Simulation summary

Experimentally, ZrSiTe (P4/nmm) has a density of 6.309 g/cm³ (tetragonal, X-ray density from lattice parameters). r2SCAN+rVV10 gives ZrSiTe (P4/nmm) a density of 6.10 g/cm³, a cohesive energy of 5.33 eV/atom and a states at Fermi level of 0.21 per eV per atom.

r²SCAN gives Zn3Ga2Te6 (C2) a density of 5.55 g/cm³, an energy above competing phases of 12 meV/atom and a cohesive energy of 2.65 eV/atom.

r2SCAN+rVV10 predicts that Ra2GaPS5 (Pnma) (no spin) has a density of 4.72 g/cm³ and a cohesive energy of 4.24 eV/atom.

r²SCAN gives rubidium hexafluoroniobate (RbNbF6) (#148) a density of 3.75 g/cm³, an energy above competing phases of -53 meV/atom and a cohesive energy of 4.97 eV/atom.